DFT results

ZrBeB (Pmma, No. 51); linear response in r2SCAN; electron-phonon coupling constant λ: 0.32